{"compound": "ordered GaAs0.875P0.125", "space_group": "F-43m, #216", "method": "DFT-r2SCAN", "11 component of the elastic stiffness tensor in Voigt notation [GPa]": 120, "12 component of the elastic stiffness tensor in Voigt notation [GPa]": 51.4, "44 component of the elastic stiffness tensor in Voigt notation [GPa]": 61.8}